Calculated properties

We ran RPBE//rev-vdW-DF2 on the reaction Ru(C6H6)(chd)* → Ru(cyclo[CH2CHCHCHCHCH])(C6H6)* + H* on Al-terminated RuAl(100) precovered with 6.2 CH3 per nm² (1.61 nm² cell, chd: 1,3-cyclohexadiene) and found that its change in apparent activation energy relative to the clean surface, both measured from the gas phase is 0.21 eV. When the aqueous cleavage of the Si-N bond of SiH3-NHSiH3 (a cluster model of hydrogen-rich nitride or polysilazane) by F⁻ (associative attack at 1 molar etchant, with 3 more water molecules included explicitly) is calculated with ωB97M-V/SMD//B3LYP-D4 (remark: this method missed its lab check; the change with temperature is unreliable; rough, as its top isn't a saddle; ωB97M-V's Si-N barriers are far below those from measured etch rates), the log10 of the per-bond transition state theory rate in s⁻¹ at 80 °C in 1 M etchant is -0.1. We ran LAK ΔSCF on r2SCAN geometries on an O atom (bonded to 1 Al at 1.78 Å, 2 Mo at 2.02 to 2.15 Å and 1 La at 2.35 Å; bonded to the added La; 1.4 Å outside the electrode's outer plane) at La on Mo's site (0.6 Å outside the electrode's outer plane) in a stack of amorphous Al2O3 between Mo(110) electrodes with 6.2 more O per nm² (remark: atoms' shifts narrowly missed their lab check; one small model of the interface; the stack has a lower, rebuilt form; the shift's zero is unsure by a few tenths of an eV) and found that its O 1s core-level shift relative to the mean binding energy 3 to 5.5 Å from the metal in defect-free amorphous Al₂O₃ is -1.33 eV. When the reaction Sn* + N2H4(g) → Sn(N2H4)* at a top Sn atom (originally bonded to 5 O and 1 F) on surface-fluorinated rutile-type SnO₂(110) with an areal F density of 9.3 nm⁻² (cell area 1.29 nm²) is calculated with r2SCAN+rVV10 (remark: not checked against measurements; a state may be metastable; sensitive to the slab's thickness), the reaction energy of the ligand's uptake is -1.22 eV.